## Sc$_{4}$CSeS$_{2}$ in No. 65
PBEsol results
density of states within about 0.4 eV of the Fermi level: 0.324 states/eV per atom
shear modulus (Hill average): 79.26 GPa
Young's modulus (Hill average): 193.0 GPa
highest zone-centre vibration of the computed cell: 470.6 cm⁻¹
energy of mixing from Sc4CSe3 and Sc4CS3 in the Cmmm structure: -31.98 meV/atom
Poisson's ratio (Hill average): 0.218